DFT results

compound; system; functional; remark; Mo 3d5/2 binding energy (referenced to the Fermi level, calibrated to one measured line) [eV]; Mo 3d5/2 core-level shift with respect to the substrate line [eV]
clean Mo(110); "surface Mo atom (bonded to 10 Mo, and to C of the adsorbate; level with the adsorbate-free surface's top heavy atom) beside the adsorbed product of the step C5H5* → C5H4* + H* (earlier: Cp is adsorbed alone), coverage 0.89 per nm²"; RPBE ΔSCF on r2SCAN+rVV10 geometries; "its lab check passed, but had no case like this; the product may have lower forms"; 227.65; -0.25